According to LDA, TlAg3Al2F10 (Pmm2) (remark: doubtful: it includes the strain energy of another functional's geometry) has an energy of mixing from Tl2AlF5 and Ag2AlF5 in the I4mm structure of -0.080 meV/atom.